Simulation summary

amorphous Si3N4 with 4.3 F and 4.3 NH per nm², reaction N-H* + Ru(tmm)(CO)3 → N-Ru(CO)3(tmm·H)* (Ru(tmm)(CO)3 = tricarbonyl(trimethylenemethane)ruthenium), 1.16 nm² cell, gas at 10 Pa | transition-state theory on rev-vdW-DF2//r2SCAN+rVV10 (remark: this method missed its lab check on sticking probabilities; its edge-sharing tetrahedra may be unusually reactive; one patch of a glass that a learned potential made; the product can fall back, so it assumes a further step that takes 1 s; the saddle may be that of another motion; the slab has a lower form) | log10(r_net / s⁻¹) per site at 150 °C, competing reactions neglected: -11.7 | log10(r_net / s⁻¹) per site at 250 °C, competing reactions neglected: -12.0 | log10(r_net / s⁻¹) per site at 350 °C, competing reactions neglected: -12.2 | log10(r_net / s⁻¹) per site at 450 °C, competing reactions neglected: -12.4